Simulation summary

Mg and Hf co-doped wurtzite AlN (8.33% and 8.33% of cation sites, respectively), (0001) film at +1% biaxial strain, one quasi-random Al40Mg4Hf4N48 cell
functional: r2SCAN+rVV10
mean Z* of Al normal to the c axis: 2.57 e
mean transverse (Born) effective charge Z*$_T$ of Al for displacement and polarization along c: 2.74 e
mean Z* of Mg normal to the c axis: 1.83 e
mean transverse (Born) effective charge Z*$_T$ of Mg for displacement and polarization along c: 2.07 e
mean Z* of Hf normal to the c axis: 3.49 e
mean transverse (Born) effective charge Z*$_T$ of Hf for displacement and polarization along c: 4.09 e

In-doped wurtzite AlN (8.33% of cations replaced), dopants in full columns along [0001], stress-free, Al44In4N48 cell
functional: r2SCAN+rVV10
mean Z* of Al normal to the c axis: 2.55 e
mean transverse (Born) effective charge Z*$_T$ of Al for displacement and polarization along c: 2.66 e
mean Z* of In normal to the c axis: 2.62 e
mean transverse (Born) effective charge Z*$_T$ of In for displacement and polarization along c: 3.11 e
mean Z* of N normal to the c axis: -2.55 e
mean transverse (Born) effective charge Z*$_T$ of N for displacement and polarization along c: -2.70 e

wurtzite Al$_{0.67}$Sc$_{0.33}$N:Be (12.5% of cation sites) with compensating N vacancies (4.17% of N sites), stress-free, one quasi-random Al26Sc16Be6N46 cell
functional: r2SCAN+rVV10
mean Z* of Al normal to the c axis: 2.58 e
mean transverse (Born) effective charge Z*$_T$ of Al for displacement and polarization along c: 2.76 e
mean Z* of Sc normal to the c axis: 3.05 e
mean transverse (Born) effective charge Z*$_T$ of Sc for displacement and polarization along c: 3.27 e
mean Z* of Be normal to the c axis: 1.72 e
mean transverse (Born) effective charge Z*$_T$ of Be for displacement and polarization along c: 1.87 e

O-deficient, Al-doped monoclinic Hf$_{0.5}$Zr$_{0.5}$O$_2$ (P21/c), 6.25% of cation sites holding Al and 1.56% of O sites empty for charge neutrality, clamped to the polar phase's (001) plane at 0% biaxial strain, in its own lowest orientation, one quasi-random Hf15Zr15Al2O63 cell
functional: r2SCAN+rVV10
⟨Z*⟩ of Al: 3.34 e
⟨Z*⟩ of Hf: 5.11 e
⟨Z*⟩ of Zr: 5.20 e
⟨Z*⟩ of O: -2.56 e

wurtzite-type Al$_{0.67}$Sc$_{0.33}$N containing Ti at 6.25% of cation sites and charge-balancing cation vacancies at 2.08% of cation sites, stress-free, one quasi-random Al28Sc16Ti3N48 cell
functional: r2SCAN+rVV10
mean Z* of Al normal to the c axis: 2.69 e
mean transverse (Born) effective charge Z*$_T$ of Al for displacement and polarization along c: 2.82 e
mean Z* of Sc normal to the c axis: 3.07 e
mean transverse (Born) effective charge Z*$_T$ of Sc for displacement and polarization along c: 3.38 e
mean Z* of Ti normal to the c axis: 3.58 e
mean transverse (Born) effective charge Z*$_T$ of Ti for displacement and polarization along c: 4.11 e

Al,Sc-codoped t-Hf$_{0.5}$Zr$_{0.5}$O$_2$ (P42/nmc) with 6.25% Al and 6.25% Sc on the cation sublattice and 3.12% of O sites vacant for charge compensation, stress-free, one quasi-random Hf14Zr14Al2Sc2O62 cell
functional: r2SCAN+rVV10
remark: the tetragonal cell is distorted, and is tetragonal only on average; the cell is held, and may deform if free
⟨Z*⟩ of Al: 3.14 e
⟨Z*⟩ of Hf: 5.18 e
⟨Z*⟩ of Zr: 5.31 e
⟨Z*⟩ of Sc: 3.88 e
⟨Z*⟩ of O: -2.59 e

m-ZrO$_2$ (space group P21/c) with substitutional Al at 6.25% and Sc at 6.25% of cation sites plus charge-compensating vacancies at 3.12% of O sites, stress-free, one quasi-random Zr28Al2Sc2O62 cell
functional: r2SCAN+rVV10
⟨Z*⟩ of Al: 3.26 e
⟨Z*⟩ of Zr: 5.22 e
⟨Z*⟩ of Sc: 3.98 e
⟨Z*⟩ of O: -2.59 e

wurtzite-type Al$_{0.75}$Sc$_{0.25}$N containing Hf at 6.25% of cation sites and charge-balancing cation vacancies at 2.08% of cation sites, (0001) film at +2% biaxial strain, one quasi-random Al32Sc12Hf3N48 cell
functional: r2SCAN+rVV10
mean Z* of Al normal to the c axis: 2.65 e
mean transverse (Born) effective charge Z*$_T$ of Al for displacement and polarization along c: 2.83 e
mean Z* of Sc normal to the c axis: 2.98 e
mean transverse (Born) effective charge Z*$_T$ of Sc for displacement and polarization along c: 3.46 e
mean Z* of Hf normal to the c axis: 3.63 e
mean transverse (Born) effective charge Z*$_T$ of Hf for displacement and polarization along c: 4.61 e

Be and Si co-doped wurtzite AlN (8.33% and 8.33% of cation sites, respectively), stress-free, one quasi-random Al40Be4Si4N48 cell
functional: r2SCAN+rVV10
mean Z* of Al normal to the c axis: 2.54 e
mean transverse (Born) effective charge Z*$_T$ of Al for displacement and polarization along c: 2.70 e
mean Z* of Be normal to the c axis: 1.79 e
mean transverse (Born) effective charge Z*$_T$ of Be for displacement and polarization along c: 1.88 e
mean Z* of Si normal to the c axis: 3.09 e
mean transverse (Born) effective charge Z*$_T$ of Si for displacement and polarization along c: 3.23 e

Pca2_1 ZrO$_2$:(Al,Si) with 6.25% Al and 3.12% Si on the cation sublattice and 1.56% charge-compensating V_O on the O sublattice, stress-free, one quasi-random Zr29Al2SiO63 cell
functional: r2SCAN+rVV10
remark: the polar phase is strongly distorted
⟨Z*⟩ of Al: 3.34 e
⟨Z*⟩ of Zr: 5.31 e
⟨Z*⟩ of Si: 4.44 e
⟨Z*⟩ of O: -2.62 e

Mg and Ti co-doped wurtzite AlN (8.33% and 8.33% of cation sites, respectively), (0001) film at -2% biaxial strain, one quasi-random Al40Mg4Ti4N48 cell
functional: r2SCAN+rVV10
mean Z* of Al normal to the c axis: 2.57 e
mean transverse (Born) effective charge Z*$_T$ of Al for displacement and polarization along c: 2.72 e
mean Z* of Mg normal to the c axis: 1.82 e
mean transverse (Born) effective charge Z*$_T$ of Mg for displacement and polarization along c: 2.09 e
mean Z* of Ti normal to the c axis: 3.43 e
mean transverse (Born) effective charge Z*$_T$ of Ti for displacement and polarization along c: 3.79 e

wurtzite Al0.83Sc0.17N with Lu on 2.08% of the cation sites, stress-free, one quasi-random Al39Sc8LuN48 cell
functional: r2SCAN+rVV10
mean Z* of Al normal to the c axis: 2.59 e
mean transverse (Born) effective charge Z*$_T$ of Al for displacement and polarization along c: 2.73 e
mean Z* of Lu normal to the c axis: 2.82 e
mean transverse (Born) effective charge Z*$_T$ of Lu for displacement and polarization along c: 2.93 e
mean Z* of Sc normal to the c axis: 2.97 e
mean transverse (Born) effective charge Z*$_T$ of Sc for displacement and polarization along c: 3.20 e

wurtzite AlN with Zn on 8.33% of the cation sites and Hf on 8.33% of the cation sites, (0001) film at +1% biaxial strain, one quasi-random Al40Zn4Hf4N48 cell
functional: r2SCAN+rVV10
mean Z* of Al normal to the c axis: 2.58 e
mean transverse (Born) effective charge Z*$_T$ of Al for displacement and polarization along c: 2.75 e
mean Z* of Zn normal to the c axis: 1.83 e
mean transverse (Born) effective charge Z*$_T$ of Zn for displacement and polarization along c: 1.99 e
mean Z* of Hf normal to the c axis: 3.49 e
mean transverse (Born) effective charge Z*$_T$ of Hf for displacement and polarization along c: 4.25 e

Ca and Zr co-doped wurtzite AlN (16.7% and 16.7% of cation sites, respectively), stress-free, one quasi-random Al32Ca8Zr8N48 cell
functional: r2SCAN+rVV10
mean Z* of Al normal to the c axis: 2.64 e
mean transverse (Born) effective charge Z*$_T$ of Al for displacement and polarization along c: 2.74 e
mean Z* of Ca normal to the c axis: 2.18 e
mean transverse (Born) effective charge Z*$_T$ of Ca for displacement and polarization along c: 2.25 e
mean Z* of Zr normal to the c axis: 3.78 e
mean transverse (Born) effective charge Z*$_T$ of Zr for displacement and polarization along c: 4.03 e

Al-doped, O-deficient tetragonal HfO$_2$ (P42/nmc) with Al on 12.5% of cation sites and compensating vacancies on 3.12% of O sites, clamped to the polar phase's (111) plane at 0% biaxial strain, in its own lowest orientation, one quasi-random Hf28Al4O62 cell
functional: r2SCAN+rVV10
remark: the tetragonal cell is distorted, and is tetragonal only on average
⟨Z*⟩ of Al: 3.12 e
⟨Z*⟩ of Hf: 5.10 e
⟨Z*⟩ of O: -2.50 e

Mg and Zr co-doped wurtzite AlN (8.33% and 8.33% of cation sites, respectively), stress-free, one quasi-random Al40Mg4Zr4N48 cell
functional: r2SCAN+rVV10
mean Z* of Al normal to the c axis: 2.57 e
mean transverse (Born) effective charge Z*$_T$ of Al for displacement and polarization along c: 2.73 e
mean Z* of Mg normal to the c axis: 1.83 e
mean transverse (Born) effective charge Z*$_T$ of Mg for displacement and polarization along c: 2.07 e
mean Z* of Zr normal to the c axis: 3.81 e
mean transverse (Born) effective charge Z*$_T$ of Zr for displacement and polarization along c: 4.20 e

Zn and Ti co-doped wurtzite AlN (16.7% and 16.7% of cation sites, respectively), (0001) film at -2% biaxial strain, one quasi-random Al32Zn8Ti8N48 cell
functional: r2SCAN+rVV10
mean Z* of Al normal to the c axis: 2.67 e
mean transverse (Born) effective charge Z*$_T$ of Al for displacement and polarization along c: 2.78 e
mean Z* of Zn normal to the c axis: 1.78 e
mean transverse (Born) effective charge Z*$_T$ of Zn for displacement and polarization along c: 1.98 e
mean Z* of Ti normal to the c axis: 3.56 e
mean transverse (Born) effective charge Z*$_T$ of Ti for displacement and polarization along c: 3.76 e

tetragonal P42/nmc Hf$_{0.5}$Zr$_{0.5}$O$_2$ co-doped with Al on 12.5% of cation sites and F on 6.25% of anion sites, stress-free, one quasi-random Hf14Zr14Al4O60F4 cell
functional: r2SCAN+rVV10
remark: the tetragonal cell is distorted, and is tetragonal only on average
⟨Z*⟩ of Al: 3.31 e
⟨Z*⟩ of Hf: 5.16 e
⟨Z*⟩ of Zr: 5.22 e
⟨Z*⟩ of O: -2.55 e
⟨Z*⟩ of F: -1.46 e

Zn and Si co-doped wurtzite AlN (16.7% and 16.7% of cation sites, respectively), (0001) film at -3% biaxial strain, one quasi-random Al32Zn8Si8N48 cell
functional: r2SCAN+rVV10
mean Z* of Al normal to the c axis: 2.58 e
mean transverse (Born) effective charge Z*$_T$ of Al for displacement and polarization along c: 2.71 e
mean Z* of Zn normal to the c axis: 1.69 e
mean transverse (Born) effective charge Z*$_T$ of Zn for displacement and polarization along c: 1.89 e
mean Z* of Si normal to the c axis: 3.12 e
mean transverse (Born) effective charge Z*$_T$ of Si for displacement and polarization along c: 3.24 e

Yb-doped wurtzite AlN with Yb on 8.33% of cation sites, stress-free, one quasi-random Al44Yb4N48 cell
functional: r2SCAN+rVV10
mean Z* of Al normal to the c axis: 2.55 e
mean transverse (Born) effective charge Z*$_T$ of Al for displacement and polarization along c: 2.70 e
mean Z* of Yb normal to the c axis: 2.91 e
mean transverse (Born) effective charge Z*$_T$ of Yb for displacement and polarization along c: 3.17 e
mean Z* of N normal to the c axis: -2.58 e
mean transverse (Born) effective charge Z*$_T$ of N for displacement and polarization along c: -2.74 e

tetragonal (P42/nmc) ZrO2 with Al on 3.12% of the cation sites, Y on 3.12% of the cation sites and compensating vacancies on 1.56% of the O sites, stress-free, one quasi-random Zr30AlYO63 cell
functional: r2SCAN+rVV10
⟨Z*⟩ of Al: 3.21 e
⟨Z*⟩ of Zr: 5.39 e
⟨Z*⟩ of Y: 4.00 e
⟨Z*⟩ of O: -2.68 e

wurtzite AlN with B on 16.7% of the cation sites, (0001) film at 0% biaxial strain, one quasi-random Al40B8N48 cell
functional: r2SCAN+rVV10
mean Z* of Al normal to the c axis: 2.54 e
mean transverse (Born) effective charge Z*$_T$ of Al for displacement and polarization along c: 2.72 e
mean Z* of B normal to the c axis: 2.31 e
mean transverse (Born) effective charge Z*$_T$ of B for displacement and polarization along c: 2.32 e
mean Z* of N normal to the c axis: -2.50 e
mean transverse (Born) effective charge Z*$_T$ of N for displacement and polarization along c: -2.65 e

w-Al$_{0.75}$Sc$_{0.25}$N:(Zn,O) with Zn substituting 4.17% of cations and O substituting 4.17% of anions, stress-free, one quasi-random Al34Sc12Zn2N46O2 cell
functional: r2SCAN+rVV10
mean Z* of Al normal to the c axis: 2.61 e
mean transverse (Born) effective charge Z*$_T$ of Al for displacement and polarization along c: 2.71 e
mean Z* of Sc normal to the c axis: 3.04 e
mean transverse (Born) effective charge Z*$_T$ of Sc for displacement and polarization along c: 3.26 e
mean Z* of Zn normal to the c axis: 1.80 e
mean transverse (Born) effective charge Z*$_T$ of Zn for displacement and polarization along c: 2.07 e

monoclinic P21/c ZrO$_2$ co-doped with Al (6.25%) and W (3.12%) on the cation sublattice, stress-free, one quasi-random Zr29Al2WO64 cell
functional: r2SCAN+rVV10
⟨Z*⟩ of Al: 3.49 e
⟨Z*⟩ of Zr: 5.29 e
⟨Z*⟩ of W: 6.67 e
⟨Z*⟩ of O: -2.61 e